Computed values

diamond (C), chlorine diffusing interstitially, path: the lowest for long-range travel, charge -1
functional: DFT (PBEsol)
remark: a change of spin could lower the barrier; the same calculation in r2SCAN missed its lab check
migration volume ΔV_m = ∂E_m/∂P: 1.2 Å³
biaxial strain sensitivity of the activation energy for migration, (001) plane, tension positive, signed minimum over orientations: -237 meV/%
dE_m/dε for in-plane biaxial strain, (001) plane (ε > 0 in tension, max. over orientations): 32 meV/%
smallest signed change in migration barrier per unit tensile strain over all orientations, uniaxial stress along [110]: -156 meV/%
upper limit over orientations of the slope of hopping barrier versus tensile strain, uniaxial loading along [110]: 123 meV/%

HfZrO4 (space group Pc), N migration by the interstitial mechanism, an ordered alloy, path: the lowest for long-range travel along one line, charge +3
functional: HSE06 hybrid DFT
remark: a rival form or path lies close; not checked against measurements
migration volume ΔV_m = ∂E_m/∂P: 1.1 Å³
slope of migration energy vs. tensile biaxial strain in the (001) plane: 37 meV/%
strain coefficient of the migration energy under uniaxial tension along [100]: -73 meV/%

Ge, magnesium diffusing interstitially, path: the lowest for long-range travel, charge +2
functional: r2SCAN meta-GGA
remark: this method missed its lab check
migration volume ΔV_m = ∂E_m/∂P: 5.4 Å³
slope of migration energy vs. tensile biaxial strain in the (001) plane: -32 meV/%
smallest signed change in migration barrier per unit tensile strain over all orientations, uniaxial stress along [110]: -32 meV/%
upper limit over orientations of the slope of hopping barrier versus tensile strain, uniaxial loading along [110]: 1 meV/%

sapphire (Al2O3), lithium diffusing interstitially, path: the lowest for long-range travel within one plane, charge +1
functional: DFT (PBEsol)
remark: a rival form or path lies close; not checked against measurements
migration volume ΔV_m = ∂E_m/∂P: 6.1 Å³
slope of migration energy vs. tensile biaxial strain in the (001) plane: -122 meV/%
smallest signed change in migration barrier per unit tensile strain over all orientations, uniaxial stress along [100]: -75 meV/%
upper limit over orientations of the slope of hopping barrier versus tensile strain, uniaxial loading along [100]: -17 meV/%

wurtzite AlN (space group P63mc), Sc migration by the vacancy mechanism, path: the lowest for long-range travel within one plane, on Al's site, paired with a vacancy of Al, charge -3
functional: r2SCAN meta-GGA
remark: a rival form or path lies close; not checked against measurements
migration volume ΔV_m = ∂E_m/∂P: -0.8 Å³
slope of migration energy vs. tensile biaxial strain in the (001) plane: 175 meV/%
smallest signed change in migration barrier per unit tensile strain over all orientations, uniaxial stress along [100]: 4 meV/%
upper limit over orientations of the slope of hopping barrier versus tensile strain, uniaxial loading along [100]: 166 meV/%

Ru, diffusion of ruthenium-site platinum via ruthenium vacancies, path: the lowest for long-range travel within one plane
functional: RPBE
remark: a rival form or path lies close; the same calculation in PBEsol missed its lab check
migration volume ΔV_m = ∂E_m/∂P: 3.0 Å³
slope of migration energy vs. tensile biaxial strain in the (001) plane: -77 meV/%
smallest signed change in migration barrier per unit tensile strain over all orientations, uniaxial stress along [100]: -55 meV/%
upper limit over orientations of the slope of hopping barrier versus tensile strain, uniaxial loading along [100]: 24 meV/%

Nb, diffusion of niobium-site zinc via niobium vacancies, path: the lowest for long-range travel
functional: DFT (PBEsol)
remark: an unconfirmed saddle; this method missed its lab check
migration volume ΔV_m = ∂E_m/∂P: 2.0 Å³

monoclinic InGaZnO4 (space group P2/m, no. 10), hydrogen diffusing interstitially, with its cations ordered, path: the lowest for long-range travel along one line, charge +1
functional: DFT (PBEsol)
remark: a rival form or path lies close; not checked against measurements
migration volume ΔV_m = ∂E_m/∂P: -0.4 Å³
slope of migration energy vs. tensile biaxial strain in the (001) plane: 38 meV/%
strain coefficient of the migration energy under uniaxial tension along [100]: 20 meV/%

4H-SiC (space group P63mc), As migration by the vacancy mechanism, path: the lowest for long-range travel within one plane, on Si's site, paired with a vacancy of Si, charge -2
functional: r2SCAN meta-GGA
remark: a rival form or path lies close; not checked against measurements
migration volume ΔV_m = ∂E_m/∂P: -1.7 Å³

wurtzite GaN (space group P63mc), Sn migration by the vacancy mechanism, path: the lowest for long-range travel within one plane, on Ga's site, paired with a vacancy of Ga, charge -2
functional: HSE06 hybrid DFT
remark: a rival form or path lies close; not checked against measurements
migration volume ΔV_m = ∂E_m/∂P: 1.2 Å³
slope of migration energy vs. tensile biaxial strain in the (001) plane: -36 meV/%
smallest signed change in migration barrier per unit tensile strain over all orientations, uniaxial stress along [100]: -36 meV/%
upper limit over orientations of the slope of hopping barrier versus tensile strain, uniaxial loading along [100]: 2 meV/%

W (space group Im-3m), Mg migration by the vacancy mechanism, path: the lowest for long-range travel, on W's site, paired with a vacancy of W
functional: r2SCAN meta-GGA
remark: the same calculation in PBEsol missed its lab check
migration volume ΔV_m = ∂E_m/∂P: 0.9 Å³
biaxial strain sensitivity of the activation energy for migration, (110) plane, tension positive, signed minimum over orientations: -92 meV/%
dE_m/dε for in-plane biaxial strain, (110) plane (ε > 0 in tension, max. over orientations): 53 meV/%
smallest signed change in migration barrier per unit tensile strain over all orientations, uniaxial stress along [100]: -10 meV/%
upper limit over orientations of the slope of hopping barrier versus tensile strain, uniaxial loading along [100]: -5 meV/%

rhombohedral LaAlO3, boron diffusing interstitially, path: the lowest for long-range travel within one plane, charge +3
functional: DFT (PBEsol)
remark: rough, as the host's stress is far from linear; a rival form or path lies close; depends on the cell's size; not checked against measurements
migration volume ΔV_m = ∂E_m/∂P: 3.8 Å³
slope of migration energy vs. tensile biaxial strain in the (001) plane: 193 meV/%
smallest signed change in migration barrier per unit tensile strain over all orientations, uniaxial stress along [100]: -102 meV/%
upper limit over orientations of the slope of hopping barrier versus tensile strain, uniaxial loading along [100]: 199 meV/%